Calculated properties

formula  symmetry  functional  volume [Å³ per atom]
tetragonal HgGa2Se4  P-42m  HSE  26.3